Simulation summary

1. bixbyite indium oxide (space group Ia-3), complex of a nitrogen atom occupying an oxygen lattice site and a vacancy on the indium sublattice, charge +1, spin 1/2, on the In site with 6 O at a mean 2.19 Å, about C1 symmetry, nucleus: In with 6 O at 2.12 to 2.30 Å, 3.04 Å from the atom with the most spin: HSE06 (remark: this charge is never the stable one) quadrupole coupling eQVzz/h of ¹¹⁵In 189 MHz, field-gradient asymmetry η 0.51, net spin on the atom (in its Voronoi cell) 0.008 electrons, net s spin on the atom (in its PAW sphere) 0.004 electrons, net p spin on the atom (in its PAW sphere) 0.004 electrons, net d spin on the atom (in its PAW sphere) 0.002 electrons